First-principles data

CsDyO2 in P63/mmc, (0001) surface by r²SCAN+rVV10 (remark: 4f levels left out) -> ionization energy 2.18 eV
monoclinic NaGaP in C2/m, (001) surface by r2SCAN -> ionization energy 2.81 eV
trigonal K2NaCl3 in P-3m1, (10-12) surface by r2SCAN -> ionization energy 6.57 eV
rhombohedral RbBaI3 in R-3, (0001) surface by r2SCAN -> ionization energy 7.26 eV
rhombohedral LaAlH6 in R-3m, (11-20) surface by r2SCAN -> ionization energy 5.71 eV
orthorhombic Li2MnH4 in Cmmm, (201) surface by r2SCAN -> ionization energy 2.91 eV
orthorhombic Y3GaO6 in Cmc2_1, (110) surface by r2SCAN -> ionization energy 5.60 eV
GdHfF7 in P21, (001) surface by r²SCAN+rVV10 -> ionization energy 10.48 eV
orthorhombic NaGe2N3 in Cmc2_1, (110) surface by r2SCAN -> ionization energy 4.81 eV
BaSnO3 in R-3, (0001) surface by r2SCAN -> ionization energy 2.92 eV; vs observed: BaSnO3 (Pm-3m): ionisation energy 7.01 eV
rhombohedral NaPrTe2 in R-3m, (0001) surface by r²SCAN+rVV10 (remark: 4f levels left out) -> ionization energy 3.58 eV
berlinite (AlPO4) in P3_121, (01-12) surface by r2SCAN -> ionization energy 8.26 eV
BaSeF in C2/m, (111) surface by r²SCAN+rVV10 -> ionization energy 4.40 eV
tetragonal ZnAl2GeN4 in I-42m, (102) surface by r2SCAN -> ionization energy 5.34 eV
rocksalt YN in Fm-3m, (100) surface by r2SCAN -> ionization energy 3.33 eV
antifluorite Rb2O in Fm-3m, (111) surface by r2SCAN -> ionization energy 1.69 eV